DFT results

Q: What does TASK on r2SCAN geometries give for GaSb (F-43m) with Ge on 3.12% of the Sb sites (5.5×10²⁰ cm⁻³) (periodic array of neutral dopants, at the undoped r2SCAN+rVV10 lattice, no spin-orbit coupling) (remark: not checked against measurements)?
A: The energy separation of the L valley from the lowest conduction band minimum in the undoped crystal is 0.225 eV, the doping-induced shift of the L valley relative to the conduction band edge is 0.007 eV, the energy above the CBM of the electron valley 0.81 of the way from the zone center to X, without doping is 0.684 eV and the Δ-valley shift with respect to the CB edge due to doping (valley at 0.81 of Γ→X) is 0.012 eV.